First-principles data

RbNaAgSb in P21/m, neutral Rb interstitial, 32-atom cell by HSE → calculated widest gap near the Fermi level 1.069 eV, calculated gap between filled and empty levels 0.000 eV
YSi3 (yttrium silicide) in I4/mmm, molybdenum replacing yttrium (12-fold site), 1/8 substitution by HSE → density of states within about 0.4 eV of the Fermi level 0.359 states/eV per atom